Computed values

Crystal, Space group, Case, Method, Result
Mg7In, Fm-3m, -, r²SCAN, a-axis lattice constant 8.958 Å; D_calc 2.633 g/cm³; avg. NN distance r_NN 3.167 Å
HfSnS2Se2, Cm, -3% uniaxial strain along [001], r2SCAN+D3(BJ), a-axis lattice constant 13.66 Å; lattice constant b 3.737 Å; c-axis lattice parameter 6.322 Å; D_calc 5.942 g/cm³; avg. NN distance r_NN 2.574 Å; min. Sn–1NN distance 2.604 Å
PdAuSb2, P-3m1, -, r²SCAN, a-axis lattice constant 4.291 Å; c-axis lattice parameter 5.578 Å; D_calc 10.21 g/cm³; avg. NN distance r_NN 2.773 Å
CsRbTe, P4/nmm, -, r²SCAN, a-axis lattice constant 6.186 Å; c-axis lattice parameter 8.767 Å; D_calc 3.425 g/cm³; avg. NN distance r_NN 3.769 Å; d_min(Rb–any atom) 3.722 Å
BiSb3P4S4, P1, -, r2SCAN+D3(BJ), a-axis lattice constant 6.002 Å; lattice constant b 7.486 Å; c-axis lattice parameter 8.055 Å; D_calc 4.317 g/cm³; avg. NN distance r_NN 2.263 Å
CdRhNiPb, F-43m, -, r²SCAN, a-axis lattice constant 6.431 Å; D_calc 12.02 g/cm³; avg. NN distance r_NN 2.785 Å
In2AlAsSb2, I-4m2, +3% biaxial strain in the (001) plane, r²SCAN, a-axis lattice constant 4.576 Å; c-axis lattice parameter 18.25 Å; D_calc 4.999 g/cm³; avg. NN distance r_NN 2.707 Å; min. As–1NN distance 2.703 Å; first-shell As bond distance (max.) 2.703 Å
InGa3Te3Se, P3m1, -, r2SCAN+D3(BJ), a-axis lattice constant 4.059 Å; c-axis lattice parameter 16.98 Å; D_calc 5.386 g/cm³; avg. NN distance r_NN 2.588 Å; min. Se–1NN distance 2.652 Å; first-shell Se bond distance (max.) 2.652 Å
Fr2ZnF5, P4/mmm, +2% uniaxial strain along [110], r²SCAN, a-axis lattice constant 6.629 Å; c-axis lattice parameter 4.163 Å; D_calc 5.506 g/cm³; avg. NN distance r_NN 2.232 Å; min. Fr–1NN distance 3.148 Å; first-shell Fr bond distance (max.) 3.315 Å
Ga4PAsSb2, R3m, at 1.5 GPa, r²SCAN, a-axis lattice constant 4.106 Å; c-axis lattice parameter 40.35 Å; D_calc 5.314 g/cm³; avg. NN distance r_NN 2.455 Å; min. Sb–1NN distance 2.563 Å; first-shell Sb bond distance (max.) 2.633 Å
Fr6Se2IBr, P-6m2, +1% biaxial strain in the (0001) plane, r²SCAN, a-axis lattice constant 8.785 Å; c-axis lattice parameter 8.995 Å; D_calc 4.704 g/cm³; avg. NN distance r_NN 3.630 Å; min. Br–1NN distance 4.393 Å; first-shell Br bond distance (max.) 4.393 Å
TaNbPt2S6Se2, Cm, -, rVV10, a-axis lattice constant 11.48 Å; lattice constant b 7.068 Å; c-axis lattice parameter 8.234 Å; D_calc 6.885 g/cm³; avg. NN distance r_NN 2.459 Å; interaxial angle β in the conventional cell 132.9 deg